DFT results

optB88-vdW//rev-vdW-DF2 predicts that the reaction Ru(dmbd)(CO)3* → Ru(CO)3* + dmbd* on Ru(0001) precovered with 7.5 O per nm² (1.59 nm² cell, dmbd: 2,3-dimethylbutadiene) (remark: the same calculation in rev-vdW-DF2 missed its lab check on clean surfaces' barriers; a lower path may have been missed; only an estimate, as no saddle converged) has a transition-state energy relative to the gas-phase reactant of -0.81 eV. optB88-vdW//rev-vdW-DF2 predicts that HCl* → Cl* + H* on Si-terminated tetragonal MoSi2(112) with 9.7 preadsorbed F atoms per nm² (supercell area of 1.24 nm²) (remark: the same calculation in rev-vdW-DF2 missed its lab check on clean surfaces' barriers; the surface itself rearranges; may include a further rebuilding of the surface; any barrier to entering the layer is left out) has a transition-state energy relative to the gas-phase reactant of 0.28 eV. rev-vdW-DF2 gives the SiH3I_ads → SiH2I_ads + H_ads step on the Ru/Si-terminated surface of CsCl-type RuSi(110) (remark: this method missed its lab check; it probably has a faster way to split) a transition-state energy relative to the gas-phase reactant of -1.47 eV. RPBE//rev-vdW-DF2 gives SiI3N(CH3)2_ads → SiI2N(CH3)2_ads + I_ads on silicon-terminated Mo3Si(110) (remark: DFT didn't follow the whole path; the top lies below the separated reactants or products) a transition-state energy relative to the gas-phase reactant of 0.29 eV. RPBE//rev-vdW-DF2 predicts that Si2Cl6* → SiCl2SiCl3* + Cl* on Co-precovered, Si-terminated CoSi2(111) (2.7 Co/nm²) (supercell area of 1.12 nm²) (remark: DFT didn't follow the whole path; the saddle is mainly another motion than the bond's breaking) has a transition-state energy relative to the gas-phase reactant of 0.50 eV. rev-vdW-DF2 gives the reaction MoO2Br2* → MoO2Br* + Br* on Mo(110) precovered with 7.1 NH per nm² (1.12 nm² cell) (remark: this method missed its lab check on clean surfaces' barriers; the layer has a lower arrangement that the search missed; the layer rearranges into a higher form than its reference, and a lower one may exist; the search may have missed a lower arrangement of the layer) a transition-state energy relative to the gas-phase reactant of -4.24 eV and a transition-state destabilisation relative to the clean surface, both energies referenced to the gas (positive = less stable) of 0.94 eV. rev-vdW-DF2 predicts that the reaction HCl* → Cl* + H* on Ir(111) precovered with 5.8 O per nm² (1.03 nm² cell) (remark: this method missed its lab check on clean surfaces' barriers; any barrier to entering the layer is left out) has a transition-state energy relative to the gas-phase reactant of -0.31 eV. optB88-vdW//rev-vdW-DF2 gives the decomposition of surface-bound Si3H8 to surface-bound SiH3SiH2 and SiH3 on silicon-terminated Mo5Si3(110) (remark: the same calculation in rev-vdW-DF2 missed its lab check; it probably has a faster way to split; only an estimate, as no saddle converged; a reactant or product has no intact minimum) a transition-state energy relative to the gas-phase reactant of -0.64 eV. RPBE//rev-vdW-DF2 gives C2H6* → 2 CH3* on Al/Ni-terminated NiAl(110) (remark: the surface itself rearranges) a transition-state energy relative to the gas-phase reactant of 3.18 eV. RPBE//rev-vdW-DF2 gives bond scission in SiF3N(CH3)2* giving N(CH3)2* and SiF3* on C49-TiSi2(021) terminated by Si atoms (lattice constants a < c < b) (remark: DFT didn't follow the whole path) a transition-state energy relative to the gas-phase reactant of 1.52 eV. rev-vdW-DF2 predicts that the reaction AlCpI2* → AlCpI* + I* on Al-terminated θ-CuAl2(001) (remark: this method missed its lab check) has a transition-state energy relative to the gas-phase reactant of -1.95 eV. r2SCAN+rVV10//rev-vdW-DF2 gives the reaction RhCp(CO)2* → Rh(CO)2* + (Cp)* on Rh(111) precovered with 1.3 (Cp) per nm² (supercell area of 1.57 nm²) (remark: the same calculation in rev-vdW-DF2 missed its lab check on clean surfaces' barriers; DFT didn't follow the whole path; the slab's lower magnetic state isn't used) a transition-state energy relative to the gas-phase reactant of -3.19 eV. RPBE//rev-vdW-DF2 gives cyclo[CH(SiI3)CHCHCHCH]* -> cyclo[CH(SiI2)CHCHCHCH]* + I* on Si-terminated TaSi2(10-12) a transition-state energy relative to the gas-phase reactant of 1.41 eV. RPBE//rev-vdW-DF2 predicts that RuO4* → RuO3* + O* on Ru-precovered, Al-terminated RuAl(100) (22.3 Ru/nm²) (supercell area of 1.07 nm²) (remark: the surface itself rearranges; the layer rearranges into a lower form than its reference; the layer is metastable) has a transition-state energy relative to the gas-phase reactant of -5.16 eV and a transition-state destabilisation relative to the clean surface, both energies referenced to the gas (positive = less stable) of 0.35 eV. r2SCAN+rVV10//rev-vdW-DF2 predicts that the surface reaction SiFI3* → SiI3* + F* on the Si-terminated PtSi(011) surface (axes b < a < c) (remark: the same calculation in rev-vdW-DF2 missed its lab check; the path may rise further; only an estimate, as no saddle converged; further bonds break past the saddle) has a transition-state energy relative to the gas-phase reactant of -0.55 eV. RPBE//rev-vdW-DF2 gives the reaction Si(CH3)3(N(C(CH3)(NCH(CH3)2))(CH(CH3)2))* → iPr-amd* + Si(CH3)3* on Cu(111) (iPr-amd: N,N'-diisopropylacetamidinate) (remark: the surface itself rearranges) a transition-state energy relative to the gas-phase reactant of 3.19 eV.